[r2SCAN+U] rhombohedral chromium(III) borate (R-3c): density = 4.24 g/cm³, energy above competing phases = -39 meV/atom
[r2SCAN+U] KBaCoF6 (R-3m): density = 4.43 g/cm³, energy above competing phases = 1 meV/atom
[r2SCAN+U] monoclinic CrNaO4Tc (Cm): density = 4.63 g/cm³, energy above competing phases = 24 meV/atom
[DFT (PBE)] orthorhombic nickel monosilicide (Pnma): density = 5.90 g/cm³, energy above competing phases = -42 meV/atom, cohesive energy = 5.16 eV/atom, states at Fermi level = 0.27 per eV per atom; vs experiment: density 5.92 g/cm³
[r2SCAN meta-GGA] LiGaH4 (Pmn21): density = 2.11 g/cm³, energy above competing phases = 14 meV/atom, cohesive energy = 2.44 eV/atom
[r2SCAN+U] HgCr2O4 (Fd-3m): density = 7.44 g/cm³, energy above competing phases = 9 meV/atom; vs experiment: density 7540 kg/m³ (cubic F)
[r2SCAN+U] tetragonal CsF5Ni2O (I-4m2): density = 4.62 g/cm³, energy above competing phases = 179 meV/atom, states at Fermi level = 0.03 per eV per atom
[DFT (PBEsol)] AcAu2 (I41/amd): density = 13.15 g/cm³, states at Fermi level = 0.51 per eV per atom
[DFT (PBE)] L10 CuAu (P4/mmm): density = 14.42 g/cm³, energy above competing phases = -20 meV/atom, cohesive energy = 3.34 eV/atom, states at Fermi level = 0.30 per eV per atom; vs experiment: CuAu (tetra-auricupride, P4/mmm): density 15.03 g/cm³
[r2SCAN+U] triclinic Mn2Na3O5 (P-1): density = 4.02 g/cm³, energy above competing phases = 30 meV/atom
[DFT (PBE)] tetragonal Gd3Mg4Sr2 (I4/mmm): density = 4.22 g/cm³, energy above competing phases = 20 meV/atom, cohesive energy = 2.32 eV/atom, states at Fermi level = 1.29 per eV per atom
[r2SCAN meta-GGA] orthorhombic Cu6LaSi2 (Cmcm), spin-unpolarized: density = 6.99 g/cm³, cohesive energy = 4.30 eV/atom, states at Fermi level = 0.304 per eV per atom
[r2SCAN meta-GGA] cubic rubidium hexafluoroniobate(V) (Fm-3m): density = 2.31 g/cm³, cohesive energy = 4.94 eV/atom
[r2SCAN+rVV10] hexagonal CaNi2Y2 (P63/mmc): density = 4.17 g/cm³, cohesive energy = 4.35 eV/atom
[r2SCAN meta-GGA] α-PbF2 (Pnma): density = 8.62 g/cm³, energy above competing phases = 27 meV/atom, cohesive energy = 4.06 eV/atom; vs experiment: density 8.37 g/cm³ (α, PbCl2 type, X-ray), cohesive energy 244.2 kcal/mol (PbCl2 type)
[r2SCAN+rVV10] rhombohedral Ag3BiCl6 (R-3): density = 4.87 g/cm³, energy above competing phases = 18 meV/atom, cohesive energy = 2.87 eV/atom
[r2SCAN meta-GGA] rhombohedral As2BaIn2 (R-3m): density = 5.65 g/cm³, energy above competing phases = -14 meV/atom, cohesive energy = 3.32 eV/atom, states at Fermi level = 0.00 per eV per atom
[r2SCAN meta-GGA] BaGaSn (P3m1): density = 5.64 g/cm³, energy above competing phases = 9 meV/atom, cohesive energy = 3.38 eV/atom, states at Fermi level = 0.43 per eV per atom
[DFT (PBE)] orthorhombic GaPd2 (Pnma): density = 10.40 g/cm³, energy above competing phases = -31 meV/atom, cohesive energy = 3.98 eV/atom, states at Fermi level = 0.43 per eV per atom
[r2SCAN meta-GGA] LiGd2ZnAl2 (C2/m): density = 5.98 g/cm³, energy above competing phases = 35 meV/atom, cohesive energy = 3.41 eV/atom, states at Fermi level = 0.39 per eV per atom
[r2SCAN meta-GGA] orthorhombic BiMn3Sb2 (Cmcm): density = 7.60 g/cm³, energy above competing phases = 0 meV/atom, cohesive energy = 3.01 eV/atom, states at Fermi level = 0.42 per eV per atom
[r2SCAN meta-GGA] rhombohedral As2CsLu3Se2 (R-3m): density = 7.46 g/cm³, energy above competing phases = 12 meV/atom, cohesive energy = 4.87 eV/atom
[DFT (PBE)] tetragonal ordered Cs0.2Rb0.8Au (I4/m): density = 5.22 g/cm³, energy above competing phases = 15 meV/atom, cohesive energy = 2.17 eV/atom
[r2SCAN meta-GGA] tetragonal Al3Ni2Pt (P4/mmm): density = 8.62 g/cm³, energy above competing phases = 48 meV/atom, cohesive energy = 5.07 eV/atom, states at Fermi level = 0.36 per eV per atom
[r2SCAN meta-GGA] tetragonal MnNbO6Sr2 (I4/mmm): density = 5.58 g/cm³, energy above competing phases = 9 meV/atom, cohesive energy = 5.99 eV/atom, states at Fermi level = 0.12 per eV per atom
[r2SCAN+U] rhombohedral Ba4Cr2MoO12W (R-3m): density = 7.19 g/cm³
[DFT (PBE)] trigonal As2Cs7K7Te4 (P3m1): density = 3.04 g/cm³, energy above competing phases = 34 meV/atom, cohesive energy = 2.06 eV/atom
[DFT (PBE)] RbVTe2 (R-3m): density = 5.18 g/cm³, energy above competing phases = 35 meV/atom, cohesive energy = 3.30 eV/atom, states at Fermi level = 1.10 per eV per atom
[r2SCAN meta-GGA] tetragonal CsIn5Te8 (I-4m2): density = 5.22 g/cm³, energy above competing phases = 1 meV/atom, cohesive energy = 2.79 eV/atom
[r2SCAN meta-GGA] hexagonal BeNi3Sc2 (P63/mmc): density = 5.81 g/cm³, energy above competing phases = -15 meV/atom, cohesive energy = 4.78 eV/atom, states at Fermi level = 0.59 per eV per atom
[r2SCAN meta-GGA] monoclinic Na2Se3Sn (C2/m): density = 4.53 g/cm³, energy above competing phases = -13 meV/atom, cohesive energy = 3.11 eV/atom; vs experiment: Na2Se3Sn (orthorhombic): density 3.86 g/cm³ (single crystal, calculated from X-ray cell)
[r2SCAN meta-GGA] tetragonal Mg2N2Zn (P-4m2): density = 3.73 g/cm³, energy above competing phases = 208 meV/atom, cohesive energy = 3.31 eV/atom